Calculated properties

Li migration by the vacancy mechanism in NiAl [Pm-3m] (on Al's site, paired with a vacancy of Al) was studied in RPBE on r2SCAN geometries (remark: the same calculation in r2SCAN missed its lab check; an upper bound), where its activation energy of diffusion at a fixed vacancy concentration equals 1.79 eV.
Within RPBE on r2SCAN geometries, sodium diffusion by exchange with a vacancy in TiAl3 [I4/mmm] (on Al's site, paired with a vacancy of Al) (remark: the same calculation in r2SCAN missed its lab check; an upper bound) is found to have an activation energy of diffusion at a fixed vacancy concentration of 0.95 eV.